Simulation summary

* Sc-substituted m-phase Hf0.5Zr0.5O2 (P21/c) with a Sc cation fraction of 12.5% and a compensating O-vacancy fraction of 3.12%, 0 GPa, Hf14Zr14Sc4O62 quasirandom supercell, single configuration: HSE06 on r²SCAN+rVV10 geometries (remark: not checked against measurements) energy referenced to the polar Pca21 structure -59.8 meV per formula unit
* sinoite (Si2N2O), Cu dopant on a Si site (CuSi), charge -2, spin 1/2, about C1 symmetry, nucleus: N with 2 Si at 1.65 Å and 1 Cu at 1.96 Å, 1.96 Å from the atom with the most spin: HSE06 p-orbital spin population in the atom's PAW sphere 0.040 electrons
* Ni3Sn2 (space group Pnma), r2SCAN structure, axes b < a < c: r²SCAN + SOC + Boltzmann transport with a constant relaxation time (remark: the same calculation in r2SCAN missed its lab check on Hall coefficients for a constant mean free path) initial slope dρ_H/dB of the ordinary Hall resistivity for B ∥ a at 295 K (negative if electron-like) 2.33 ×10⁻¹⁰ m³/C, ordinary low-field Hall coefficient RH for B ∥ b at 295 K (negative for electrons) 3.61 ×10⁻¹⁰ m³/C, ordinary part of the weak-field Hall coefficient at 295 K for H//c (RH < 0 if electron-like) -0.251 ×10⁻¹⁰ m³/C, orientation-averaged normal Hall coefficient at 295 K (low field, negative for n-type conduction) 1.89 ×10⁻¹⁰ m³/C
* surface-bound SiO on silicon-terminated tetragonal MoSi2(112): RPBE//rev-vdW-DF2 (remark: the same calculation in rev-vdW-DF2 missed its lab check on binding energies; the surface itself rearranges) harmonic free energy of adsorption at 10 Pa and 200 °C -0.76 eV, harmonic free energy of adsorption at 10 Pa and 300 °C -0.51 eV, harmonic free energy of adsorption at 10 Pa and 400 °C -0.27 eV
* gaseous SiCl(NH2)3, name: triaminochlorosilane: ωB97M-V//ωB97X-D3(BJ) (remark: the ion is at best metastable) weight of Si-centered 3p orbitals in the fragmented anion's excess-electron orbital 37 %, weight of N-centered 2p orbitals in the fragmented anion's excess-electron orbital 28 %, weight of Si-centered 3s orbitals in the fragmented anion's excess-electron orbital 19 %, weight of H-centered 1s orbitals in the fragmented anion's excess-electron orbital 5 %, fraction of the fragmented anion's excess-electron orbital lying outside the occupied free-atom shells 8 %, r.m.s. radius of the captured electron's orbital in the anion after dissociation 1.9 Å
* Si dangling bond (backed by two O and one Si) with added NH2 near the interface of SiO2 on Si(110), a-SiO2 side of interface 1, d = 1.4 Å: HISS (remark: one site in one model; the site was built around H, so may be tight; a lower structure may be missing; not checked against measurements) NH2 binding energy (positive = bound) vs. the free radical, charge state 0 before and after 4.47 eV, binding energy (positive if bound) relative to a free NH2 radical (Fermi level at the VBM of Si) 3.70 eV, binding energy (positive if bound) relative to a free NH2 radical (Fermi level at mid-gap of Si) 4.40 eV, binding energy (positive if bound) relative to a free NH2 radical (Fermi level at the CBM of Si) 4.47 eV
* the first transition state in the aqueous cleavage of the Si-N bond of Si(NHSiH3)2(NH2)-NH2 (a cluster model of silicon nitride) by H3PO4, 3 further explicit waters, etchant at 1 mol/L, associative path; at this point: Si-O forms and H transfer: ωB97M-V/SMD//B3LYP-D4 Si-N Wiberg bond order (bond to the leaving group) 0.53, intrinsic atomic orbital partial charge on the central silicon atom 1.77 e, intrinsic atomic orbital (IAO) charge of the departing nitrogen -0.77 e, Wiberg bond index of the forming Si–O bond 0.06
* amorphous Si28B24N54C8H10 cell representing SiBCN with 8 at.% H, reaction Si-C + H2O → Si-OH + H-C of one molecule with one Si-C bond, at a typical Si–C linkage of 1.81 Å, target Si bonded to 2 N and 2 C, leaving C to 2 B and 2 Si, with Si–C–X angles of 81°, 104° and 132°: PBE0-D3(BJ) on r²SCAN+rVV10 geometries (remark: not checked against measurements; the glass is a bond-switching model; this glass's gap and easiest reactions may be those of defects) initial-state energy (molecule next to the bond) referenced to the free gas and the bare glass -0.70 eV